W₄CoGaS₈ in #216; BEEF-vdW; density of states within about 0.4 eV of the Fermi energy 0.536 states/eV per atom
Fe5Pt4Ni in P4/mmm, +1.5% uniaxial strain along [001]; HSE06 (remark: doubtful: the cell isn't fully relaxed); density of states within about 0.2 eV of the Fermi energy 0.364 states/eV per atom; spin polarization near EF -40.66 %; highest spin moment of any atom 3.530 Bohr magnetons; strain-induced change in total energy 4.317 meV per atom; uniaxial stress (+ tensile, − compressive) 1.945 GPa
Sr₂CaCoS₆ in #14; PBEsol; K0 53 GPa
InGa₄P₂As₃ in #44, (001)-plane biaxial strain: -4.5%, cell clamped out of plane; LDA; calculated band gap 1.04 eV